Computed values

When tin incorporated on the antimony sublattice (SnSb) in AuSb [R$\bar{3}$m] (1 in 14) is calculated with vdW-DF, the average DOS within approximately ±0.4 eV of the Fermi level is 0.441 states/eV per atom.

We ran MS-PBEl on a neutral aluminum-on-ruthenium antisite defect (AlRu) in RuNi$_{2}$Al$_{3}$ [P$\bar{3}$m1] (36-atom cell) and found that its average DOS within approximately ±0.4 eV of the Fermi level is 0.453 states/eV per atom.

We ran MS-PBEl on titanium incorporated on the zirconium sublattice (TiZr) in Zr$_{2}$Fe$_{2}$In [P4/mbm] (1 in 12) (remark: doubtful) and found that its average DOS within approximately ±0.4 eV of the Fermi level is 0.726 states/eV per atom, its spin polarization P close to the Fermi level is -5.89 %, its net spin magnetic moment per cell is 18.84 μB and its maximum atom-resolved spin moment is 2.137 μB.

When tungsten incorporated on the molybdenum sublattice (WMo) in MoRu$_{5}$ [P$\bar{6}$m2] (25% W) is calculated with r²SCAN+SOC, the average DOS within approximately ±0.4 eV of the Fermi level is 0.872 states/eV per atom.